DFT results

Crystal & Symmetry & Case & Method & Surface energy per unit area [J/m^2] \\
\hline
chalcopyrite magnesium silicon arsenide & I-42d, no. 122 & (101) surface plane, top layer half a layer of As, then Mg & r²SCAN & 0.93 \\